Computed values

CuTa2Sb3 [P-4m2] (keeping the CuZr2Sb3 lattice) was studied in DFT-HSE06, where its density of states within about 0.2 eV of the Fermi level equals 0.487 states/eV per atom.
Within MACE-MPA-0 (machine-learned potential), Ga2Al3P3As2 [R3m] (ε_biax = -0.5% in the (0001) plane) is found to have an energy relative to the unstrained cell of 0.613 meV/atom and a mean in-plane stress, positive in tension of -0.904 GPa.
Within DFT-r2SCAN, PtCd3 [P4/mmm] (remark: doubtful: two programs disagree under PBEsol) is found to have a mean Grüneisen parameter at 300 K of 2.818.
Sn2GePb5 [R3m] was studied in DFT-HSE06, where its computed band gap equals 0.0 eV.